With r2SCAN+SOC, we obtain for tetragonal ordered Ta0.375Nb0.625 [#123] an electronic density of states near the Fermi level (within about 0.4 eV) of 1.361 states/eV per atom.
With HSE06, we obtain for triclinic HfZr4N [#2] an electronic density of states near the Fermi level (within about 0.4 eV) of 0.539 states/eV per atom.
With PBEsol, we obtain for hexagonal LuCo3B2 [#191] an electronic density of states near the Fermi level (within about 0.4 eV) of 0.638 states/eV per atom.
With r2SCAN+SOC, we obtain for a neutral titanium-on-iridium antisite in tetragonal HfTiIr4Zn2 [#123] (periodic cell with 32 atoms) an electronic density of states near the Fermi level (within about 0.4 eV) of 0.333 states/eV per atom.
Calculations on orthorhombic Nb12Al3Sn [#47] with LDA yield an electronic density of states near the Fermi level (within about 0.4 eV) of 1.205 states/eV per atom.
Calculations on a neutral indium vacancy defect (next to 3 Ag, 6 In, 1 Ni and 1 Pd) in trigonal PdNi2Ag3In9 [#156] (periodic cell with 45 atoms) with PBEsol yield an electronic density of states near the Fermi level (within about 0.4 eV) of 0.332 states/eV per atom.
Calculations on rhombohedral Mg2PtGaO6 [#146] with HSE06 yield an electronic density of states near the Fermi level (within about 0.4 eV) of 0.312 states/eV per atom.
Calculations on a palladium-on-ruthenium substitution in CsCl-type RuAl (substituted fraction x = 1/16) with SCAN+rVV10 yield an electronic density of states near the Fermi level (within about 0.4 eV) of 0.686 states/eV per atom.
Calculations on a neutral titanium-on-niobium antisite in tetragonal Y2TiNbSi2 [#115] (periodic cell with 24 atoms) with HSE06 yield an electronic density of states near the Fermi level (within about 0.4 eV) of 0.450 states/eV per atom and a largest on-site spin moment of 0.990 Bohr magnetons.
Calculations on orthorhombic OsO2Cl2 [#69] with rev-vdW-DF2 (remark: doubtful: it relaxed to a cell whose proportions differ from the given one's by over 8%) yield an electronic density of states near the Fermi level (within about 0.4 eV) of 0.661 states/eV per atom.
Calculations on a neutral native nitrogen interstitial in monoclinic CaLaN4 [#5] (periodic cell with 24 atoms) with r²SCAN yield an electronic density of states near the Fermi level (within about 0.4 eV) of 0.435 states/eV per atom.
Calculations on SrCuGe [P-6m2] with r²SCAN (remark: doubtful) yield an electronic density of states near the Fermi level (within about 0.4 eV) of 0.517 states/eV per atom.
With LDA (VWN), we obtain for trigonal Co11Pd3 [#156] an electronic density of states near the Fermi level (within about 0.4 eV) of 1.011 states/eV per atom, an electron spin polarization in an energy window around E_F of -48.32 % and a largest on-site spin moment of 1.751 Bohr magnetons.
Calculations on tetragonal Pu3Al [#99] with PBEsol yield an electronic density of states near the Fermi level (within about 0.4 eV) of 2.464 states/eV per atom and a largest on-site spin moment of 3.557 Bohr magnetons.
Calculations on a germanium-on-tantalum substitution in 2H-TaSe2 (substituted fraction x = 1/8) with LDA (remark: doubtful: the cells may differ in a second way, such as a distortion that only some of them made, so their differences needn't come from the stated change) yield an electronic density of states near the Fermi level (within about 0.4 eV) of 0.648 states/eV per atom.
Calculations on a tantalum-on-titanium substitution in gamma′-TiCo3 (substituted fraction x = 1/8) with r²SCAN (remark: doubtful) yield an electronic density of states near the Fermi level (within about 0.4 eV) of 0.755 states/eV per atom, an electron spin polarization in an energy window around E_F of -87.35 %, a cell spin magnetic moment of 22.11 Bohr magnetons and a largest on-site spin moment of 1.340 Bohr magnetons.
Calculations on Sn substituting for Al in V2Ir3Al [P4/mmm] (1 in 4) with r²SCAN yield an electronic density of states near the Fermi level (within about 0.4 eV) of 0.749 states/eV per atom.
With r²SCAN, we obtain for hexagonal Ti4AuZnC2 [#187] an electronic density of states near the Fermi level (within about 0.4 eV) of 0.630 states/eV per atom.
Calculations on YbNi2Si2 [I4/mmm] with HSE06 yield an electronic density of states near the Fermi level (within about 0.4 eV) of 0.529 states/eV per atom.
With PBEsol, we obtain for Al substituting for Si (next to 9 Si, 4 Ti and 1 W) in Ti3WSi8 [C222] (1 in 16) an electronic density of states near the Fermi level (within about 0.4 eV) of 0.314 states/eV per atom.
With GAM, we obtain for tetragonal ordered Hf1.5Zr0.5Rh [#99] an electronic density of states near the Fermi level (within about 0.4 eV) of 0.854 states/eV per atom.
Calculations on a neutral Sc-on-Hf antisite in Sc3HfCo4 [Pmmm] (32-atom cell) with r²SCAN yield an electronic density of states near the Fermi level (within about 0.4 eV) of 0.417 states/eV per atom, an electron spin polarization in an energy window around E_F of 13.86 %, a cell spin magnetic moment of 5.312 Bohr magnetons and a largest on-site spin moment of 1.097 Bohr magnetons.
With BEEF-vdW, we obtain for a neutral nitrogen interstitial in triclinic Ti2Al5 [#2] (periodic cell with 28 atoms) an electronic density of states near the Fermi level (within about 0.4 eV) of 0.593 states/eV per atom.
Calculations on VMnNi14 [P4/mmm] with r²SCAN (remark: doubtful) yield an electronic density of states near the Fermi level (within about 0.4 eV) of 1.023 states/eV per atom, an electron spin polarization in an energy window around E_F of -55.45 % and a largest on-site spin moment of 3.538 Bohr magnetons.
With PBEsol, we obtain for Mg substituting for Ti in TiW7 [Im-3m] (1 in 4) an electronic density of states near the Fermi level (within about 0.4 eV) of 0.569 states/eV per atom.
Calculations on a bismuth-on-tin substitution in hexagonal TaSnSe2 [#187] (substituted fraction x = 1/9) with OFR2 yield an electronic density of states near the Fermi level (within about 0.4 eV) of 0.384 states/eV per atom.
With PBEsol, we obtain for hexagonal La2RuCo3 [#194] an electronic density of states near the Fermi level (within about 0.4 eV) of 1.360 states/eV per atom, an isotropic shear modulus μ (Hill approximation) of 33.40 GPa, a VRH-averaged elastic modulus E of 92.33 GPa, a single-crystal elastic constant C11 of 173.2 GPa, a single-crystal elastic constant C12 of 91.39 GPa and a single-crystal elastic constant C13 of 113.0 GPa.
With r²SCAN, we obtain for rhombohedral ordered W0.875Mo0.125 [#166] an electronic density of states near the Fermi level (within about 0.4 eV) of 0.440 states/eV per atom.
With r2SCAN-L, we obtain for a neutral germanium vacancy defect in rhombohedral CuGeAsTe [#160] (periodic cell with 28 atoms) an electronic density of states near the Fermi level (within about 0.4 eV) of 0.379 states/eV per atom.
Calculations on orthorhombic LaLu5IrTe2 [#38] with PBEsol yield an electronic density of states near the Fermi level (within about 0.4 eV) of 0.788 states/eV per atom, an isotropic shear modulus μ (Hill approximation) of 35.63 GPa, a VRH-averaged elastic modulus E of 90.33 GPa, a max. Γ phonon freq. (computed cell) of 146.3 cm⁻¹, a ν_H of 0.268 and a longitudinal sound velocity v_l (polycrystalline) of 3.236 km/s.
With rVV10, we obtain for orthorhombic TaMoS3Te [#44] an electronic density of states near the Fermi level (within about 0.4 eV) of 0.347 states/eV per atom.
With HSE06, we obtain for a chromium-on-manganese substitution in orthorhombic MnFe4B2P [#69] (substituted fraction x = 1/4) an electronic density of states near the Fermi level (within about 0.4 eV) of 0.308 states/eV per atom, an electron spin polarization in an energy window around E_F of -21.84 %, a cell spin magnetic moment of 47.08 Bohr magnetons and a largest on-site spin moment of 3.053 Bohr magnetons.